PBEsol run on CoFe2V (110) surface (P4/mmm, no. 123), t_film = 6.1 Å (remark: doubtful) finished: net magnetization = 1.11 Bohr magnetons per atom
PBEsol run on InAl5As6 (010) surface (Cm, no. 8), t_film = 12.2 Å finished: mean nearest-neighbour distance = 2.460 angstrom, slab thickness between the outermost nuclei = 10.98 angstrom, shortest interatomic distance = 2.429 angstrom
PBE+D3(BJ) run on AgAl (P-6m2), (11-20) surface, 10.4 Å film finished: WF = 4.06 eV
PBE run on ordered Sn0.1875Ge0.125Si0.6875 (Cm, no. 8), neutral tin-on-germanium antisite (Sn_Ge) (next to 1 Si and 3 Sn), 48-atom cell, chemical potentials of the pure elements finished: E_form = 0.60 eV
PBE run on Fe2Cr (001) surface (Fmmm, no. 69), t_film = 17.8 Å (remark: not the ground state) finished: WF = 4.72 eV
PBEsol run on SnMn3 (P63/mmc, no. 194) finished: net magnetization = 1.24 Bohr magnetons per atom
LDA run on α-LaC2 (110) surface, t_film = 8.4 Å finished: surface energy per unit area = 0.76 J m-2
LDA run on PtAu (P-6m2), (11-20) surface, 6.9 Å film finished: DOS near E_F (about ±0.2 eV) = 0.731 states/eV per atom
r²SCAN run on NaCO2 (P21/c, no. 14) finished: calculated E_g = 3.78 eV
PBE run on Os3BeMn4Ti8 (Pm-3m, no. 221) finished: formation energy per atom = -0.41 eV atom⁻¹
PBE+D3 run on CsICl2 (11-20) surface (R-3m, no. 166), t_film = 6.0 Å (remark: doubtful: it includes the strain energy of another functional's geometry) finished: surface energy per unit area = 0.14 J m-2
PBEsol run on GaAlPSb (P3m1), (11-20) surface, 8.2 Å film finished: calculated E_g = 1.18 eV
r²SCAN run on β-NaFeO2-type MgSiN2 (010) surface, t_film = 12.9 Å finished: surface energy per unit area = 2.18 J m-2
PBEsol run on zinc blende AlAs (110) surface (F-43m, no. 216), t_film = 10.1 Å (remark: doubtful: it includes the strain energy of another functional's geometry) finished: surface energy per unit area = 0.81 J m-2
r²SCAN run on zinc blende Si0.5Ge0.5 (110) surface (F-43m, no. 216), H-terminated 3.9 Å slab finished: ionization potential (IP) = 5.16 eV
LDA run on rock salt HfC (001) surface, t_film = 11.5 Å finished: WF = 4.53 eV [observed: HfC (Fm-3m): work function 4 eV]